First-principles data

chalcopyrite CaGeN2(110) covered by hexagonal C(0001) by r2SCAN+rVV10 -> shortest distance across 3.05 Å, interface dipole -0.0620 eV
trigonal BaMg2P2(0001) covered by tetragonal CdZnTe2(100) [zincblende (110)], coincidence cell 3 by r2SCAN+rVV10 -> work of separation 0.508 J/m², shortest distance across 2.57 Å, interface dipole 1.23 eV
film of rhombohedral NiS(10-11) on tetragonal PbF4(001) by r2SCAN+rVV10 with HSE06 band edges (remark: this method failed a lab check: a barrier's change between two metals on one substrate) -> electron barrier 0.0831 eV, hole barrier 3.67 eV
SiO2(100) [P4_12_12]/half-Heusler LiZnN(110) by r2SCAN+rVV10 with HSE06 band edges -> valence offset (film less substrate) -3.98 eV, conduction offset (film less substrate) 1.68 eV